| Compound | Space group | measured | Functional | Result |
|---|---|---|---|---|
| MgCrF5 | Immm | - | r2SCAN+U shifted to the HSE06 gap | refractive index at 589 nm for light polarized along a 1.47; refractive index along the b axis at 589 nm 1.48; refractive index for 589 nm light polarised parallel to the c-axis 1.46 |
| Bi$_{2}$Sn$_{6}$Se$_{9}$ | Cmcm | - | r2SCAN+rVV10 shifted to the HSE06 gap | refractive index at 589 nm for light polarized along a 4.55; refractive index along the b axis at 589 nm 4.08; refractive index for 589 nm light polarised parallel to the c-axis 4.89 |
| NdSI | R-3m | - | r2SCAN+rVV10 shifted to the HSE06 gap | n$_{⊥c}$ (λ = 589 nm) 2.37; refractive index for 589 nm light polarised parallel to the c-axis 2.31 |
| Hg$_{4}$SiSe$_{6}$ | Cc | - | r2SCAN+rVV10 shifted to the HSE06 gap | refractive index at 589 nm for light polarized at 34° to a 3.12; refractive index along the b axis at 589 nm 3.21; n(589 nm) at 53° from c 3.30 |
| InGeSe3 | P-31m | - | r2SCAN+rVV10 shifted to the HSE06 gap | n$_{⊥c}$ (λ = 589 nm) 3.54; refractive index for 589 nm light polarised parallel to the c-axis 3.08 |
| CaAl$_{2}$Se$_{4}$ | I422 | - | r2SCAN+rVV10 shifted to the HSE06 gap | n$_{⊥c}$ (λ = 589 nm) 2.45; refractive index for 589 nm light polarised parallel to the c-axis 2.57 |
| RbTlI$_{2}$ | P4/mmm | - | r2SCAN+rVV10 shifted to the HSE06 gap | n$_{⊥c}$ (λ = 589 nm) 2.34; refractive index for 589 nm light polarised parallel to the c-axis 2.32 |
| MgIn2Se4 | I-42m | - | r2SCAN+rVV10 shifted to the HSE06 gap | n$_{⊥c}$ (λ = 589 nm) 2.75; refractive index for 589 nm light polarised parallel to the c-axis 2.74 |
| C$_{20}$H$_{28}$Ag$_{2}$N$_{4}$O$_{10}$S$_{2}$ | P$\bar{1}$ | - | r2SCAN+rVV10 shifted to the HSE06 gap | index of refraction at 589 nm along a principal axis tilted 39° from b 1.63; n(589 nm) at 30° from c 1.88; index of refraction at 589 nm along a principal axis tilted 55° from b 1.92 |
| Ba$_{2}$PbB$_{2}$S$_{6}$ | C2/m | - | r2SCAN+rVV10 shifted to the HSE06 gap | n(589 nm) at 9° from c 2.35; n (λ = 589 nm, E nearly ⊥ bc) 2.57; refractive index along the b axis at 589 nm 2.67 |
| Er2S3 | P21/m | - | r2SCAN shifted to the HSE06 gap | refractive index at 589 nm for light polarized along a 2.64; refractive index along the b axis at 589 nm 2.67; index of refraction at 589 nm for light polarized perpendicular to the ab-plane 2.68 |
| C24H23NO5S | P1 | - | r2SCAN+rVV10 shifted to the HSE06 gap | index of refraction at 589 nm along a principal axis tilted 39° from b 1.63; refractive index at 589 nm for light polarized at 30° to a 1.83; n(589 nm) at 27° from c 1.98 |
| RhBr2Cl | Fddd | - | r2SCAN+rVV10 shifted to the HSE06 gap | refractive index at 589 nm for light polarized along a 2.49; refractive index along the b axis at 589 nm 2.72; refractive index for 589 nm light polarised parallel to the c-axis 2.69 |
| C14H19NO2 | P21 | - | r2SCAN+rVV10 shifted to the HSE06 gap | refractive index along the b axis at 589 nm 1.64; refractive index at 589 nm for light polarized at 5° to a 1.64; refractive index at 589 nm nearly normal to the ab plane 1.82 |
| CaV$_{3}$O$_{7}$ | Pnma | - | r2SCAN+U shifted to the HSE06 gap | refractive index at 589 nm for light polarized along a 2.12; refractive index along the b axis at 589 nm 1.93; refractive index for 589 nm light polarised parallel to the c-axis 1.88 |
| CaZrO$_{3}$ | I4/mcm | CaZrO3 (orthorhombic perovskite, Pnma): refractive index = 2.06 (at 589 nm, greatest principal value) | r2SCAN shifted to the HSE06 gap | n$_{⊥c}$ (λ = 589 nm) 2.01; refractive index for 589 nm light polarised parallel to the c-axis 2.04 |
| TlV3O8 | P21/m | - | r2SCAN shifted to the HSE06 gap | n(589 nm) at 13° from c 2.29; refractive index along the b axis at 589 nm 2.45; refractive index at 589 nm for light polarized at 21° to a 2.49 |
| CrSCl | R3m | - | r2SCAN+rVV10 shifted to the HSE06 gap | n$_{⊥c}$ (λ = 589 nm) 2.62; refractive index for 589 nm light polarised parallel to the c-axis 2.28 |
| K$_{2}$CrOF$_{5}$ | Cmcm | - | r2SCAN+U shifted to the HSE06 gap | refractive index at 589 nm for light polarized along a 1.53; refractive index along the b axis at 589 nm 1.76; refractive index for 589 nm light polarised parallel to the c-axis 1.54 |
| V$_{2}$ICl$_{5}$ | P1 | - | r2SCAN+U+rVV10 shifted to the HSE06 gap | index of refraction at 589 nm along a principal axis tilted 28° from b 2.01; n(589 nm) at 50° from c 2.13; refractive index at 589 nm for light polarized at 42° to a 2.36 |
| K$_{3}$MoN$_{3}$ | Cmcm | - | r2SCAN shifted to the HSE06 gap | refractive index at 589 nm for light polarized along a 2.40; refractive index along the b axis at 589 nm 2.31; refractive index for 589 nm light polarised parallel to the c-axis 2.95 |
| kieserite-type NiSeO$_{4}$·H$_{2}$O | - | - | r2SCAN+U shifted to the HSE06 gap | n(589 nm) at 3° from c 1.74; refractive index along the b axis at 589 nm 1.77; n (λ = 589 nm, E nearly ⊥ bc) 1.81 |
| Tl$_{2}$TaSCl$_{5}$ | I4mm | - | r2SCAN+rVV10 shifted to the HSE06 gap | n$_{⊥c}$ (λ = 589 nm) 2.24; refractive index for 589 nm light polarised parallel to the c-axis 2.38 |
| HgP | R$\bar{3}$m | - | r2SCAN+rVV10 shifted to the HSE06 gap | n$_{⊥c}$ (λ = 589 nm) 3.66; refractive index for 589 nm light polarised parallel to the c-axis 4.00 |